We ran r2SCAN on Mg5IrAu (P4/mmm) and found that its NN Mg–Ir separation is 2.68 angstrom, its NN Mg–Mg separation is 2.81 angstrom and its NN Mg–Au separation is 2.91 angstrom.
When CuGe12Si16P3 (P1) is calculated with r2SCAN, the NN Ge–P separation is 2.35 angstrom and the NN Ge–Si separation is 2.37 angstrom.
We ran r2SCAN on LaMg3In4 (P4/mmm) and found that its NN Mg–In separation is 3.09 angstrom and its NN La–In separation is 3.33 angstrom.
We ran r2SCAN on AgBSe2 (C2/c, no. 15) and found that its NN B–Se separation is 2.06 angstrom and its NN Ag–Se separation is 2.80 angstrom.
We ran r²SCAN+rVV10 on PuAc2Tl3Se6 (C2/m, no. 12) and found that its NN Pu–Se separation is 2.95 angstrom, its NN Ac–Se separation is 3.10 angstrom and its NN Tl–Se separation is 3.30 angstrom.
When Hf2Al2Ca2O9 (Pbcn, no. 60) is calculated with r2SCAN, the NN Al–O separation is 1.74 angstrom, the NN Hf–O separation is 2.02 angstrom and the NN Ca–O separation is 2.32 angstrom.
We ran r2SCAN on Au4SrGe3 (P4/mmm, no. 123) and found that its NN Ge–Ge separation is 2.53 angstrom, its NN Au–Ge separation is 2.59 angstrom and its NN Sr–Au separation is 3.38 angstrom.
We ran r2SCAN on Ba3CuZn3 (C2/m) and found that its NN Cu–Zn separation is 2.53 angstrom, its NN Zn–Zn separation is 2.84 angstrom and its NN Ba–Zn separation is 3.24 angstrom.
When SnAuCu6 (P-6m2, no. 187) is calculated with r2SCAN, the NN Cu–Cu separation is 2.55 angstrom, the NN Cu–Au separation is 2.68 angstrom and the NN Cu–Sn separation is 2.68 angstrom.
When ScCu5Ga7 (Imm2) is calculated with r2SCAN, the NN Cu–Ga separation is 2.48 angstrom, the NN Ga–Ga separation is 2.56 angstrom and the NN Sc–Ga separation is 2.89 angstrom.
When SrLa2Se4 (Cmcm) is calculated with r²SCAN+rVV10, the NN La–Se separation is 2.91 angstrom and the NN Sr–Se separation is 3.04 angstrom.
We ran r2SCAN on Al5GaHf2 (Pbam, no. 55) and found that its NN Al–Al separation is 2.85 angstrom and its NN Hf–Ga separation is 2.85 angstrom.
When UBaP2S8 (P4_2/mbc, no. 135) is calculated with r²SCAN+rVV10, the NN P–S separation is 2.00 angstrom, the NN U–S separation is 2.75 angstrom and the NN Ba–S separation is 3.20 angstrom.
When BaSrTaN3 (C2/c) is calculated with r2SCAN, the NN Ta–N separation is 1.93 angstrom, the NN Sr–N separation is 2.52 angstrom and the NN Ba–N separation is 2.92 angstrom.
We ran r2SCAN on Al5Ru6Sc (Immm, no. 71) and found that its NN Ru–Al separation is 2.57 angstrom and its NN Sc–Ru separation is 2.67 angstrom.
We ran r²SCAN+rVV10 on AuCu2Tl2Br6 (P-1, no. 2) and found that its NN Cu–Br separation is 2.33 angstrom, its NN Au–Br separation is 2.56 angstrom and its NN Tl–Au separation is 3.33 angstrom.
We ran r2SCAN on CmTaO4 (C2/c, no. 15) and found that its NN Ta–O separation is 1.86 angstrom and its Cm–O nearest-neighbor distance is 2.38 angstrom.
We ran r2SCAN on dilead oxycarbonate (Pb2O(CO3)) (P2_12_12_1, no. 19) and found that its NN C–O separation is 1.28 angstrom and its NN Pb–O separation is 2.18 angstrom.
When UH2I3 (C2/m, no. 12) is calculated with r²SCAN+rVV10, the NN H–H separation is 0.75 angstrom and the NN U–I separation is 3.14 angstrom.
When tetragonal palladium monoxide is calculated with r2SCAN, the NN Pd–O separation is 2.03 angstrom.
We ran r²SCAN+rVV10 on CdFr2S2 (Ibam, no. 72) and found that its NN Cd–S separation is 2.58 angstrom and its NN Fr–S separation is 3.59 angstrom.
When AgSe3I (Pmna, no. 53) is calculated with r²SCAN+rVV10, the NN Se–Se separation is 2.36 angstrom, the NN Ag–Se separation is 2.66 angstrom and the NN Ag–I separation is 2.83 angstrom.
When BiSnPd2La (P4/nmm, no. 129) is calculated with r2SCAN, the NN Pd–Sn separation is 2.67 angstrom, the NN Pd–Bi separation is 2.68 angstrom and the NN La–Bi separation is 3.51 angstrom.
We ran r²SCAN+rVV10 on C16H18O4 (P-1) and found that its NN C–H separation is 1.09 angstrom, its NN C–O separation is 1.21 angstrom and its NN C–C separation is 1.50 angstrom.
We ran r2SCAN on Mn2Ni3Rh3 (Pmmm) and found that its NN Mn–Ni separation is 2.56 angstrom, its NN Mn–Rh separation is 2.56 angstrom, its NN Ni–Ni separation is 2.58 angstrom and its NN Ni–Rh separation is 2.58 angstrom.
When PtCe (Cmcm, no. 63) is calculated with r2SCAN, the NN Ce–Pt separation is 2.99 angstrom.
When Y6As5P (C2/m, no. 12) is calculated with r2SCAN, the NN Y–P separation is 2.87 angstrom and the NN Y–As separation is 2.90 angstrom.
We ran r2SCAN on InCo2La6 (Immm, no. 71) and found that its NN La–Co separation is 2.47 angstrom, its NN Co–In separation is 2.90 angstrom and its NN La–In separation is 3.20 angstrom.
When Au2Ag3Ca3 (P-62m, no. 189) is calculated with r2SCAN, the NN Ag–Au separation is 2.90 angstrom and the NN Ca–Au separation is 3.03 angstrom.
We ran r²SCAN+rVV10 on thulium tritelluride (TmTe3) (Cmcm, no. 63) and found that its NN Te–Te separation is 3.03 angstrom and its NN Tm–Te separation is 3.13 angstrom.
We ran r²SCAN+U+rVV10 on SnCrRbCl6 (P312, no. 149) and found that its NN Cr–Cl separation is 2.37 angstrom, its NN Sn–Cl separation is 2.83 angstrom and its NN Rb–Cl separation is 3.23 angstrom.
We ran r2SCAN on Zr4NbGa3 (I4/mcm) and found that its NN Ga–Ga separation is 2.66 angstrom, its NN Nb–Nb separation is 2.66 angstrom, its NN Nb–Ga separation is 2.75 angstrom and its NN Zr–Ga separation is 2.87 angstrom.